Within PET-OMAD-S (machine-learned potential), Cd$_4$Te$_3$Se (P$\bar{4}$3m) ((111) biaxial strain, ε = +1.5%) is found to have a volume of 33.2 Å³ per atom.